## Nb4Mo4O19N (I4mm, no. 107)
SCAN results
density of states within about 0.4 eV of the Fermi energy: 0.270 states/eV per atom

## Y3AsS2 (Immm), neutral S vacancy, 30-atom cell
DFT-LDA results
density of states within about 0.4 eV of the Fermi energy: 0.393 states/eV per atom

## IrAl3 (P63/mmc, no. 194), Ga(Al) (11-fold site), 1.85% Ga
r²SCAN results
density of states within about 0.4 eV of the Fermi energy: 0.191 states/eV per atom

## Sc2Cd (Fmmm, no. 69)
r²SCAN results
density of states within about 0.4 eV of the Fermi energy: 1.187 states/eV per atom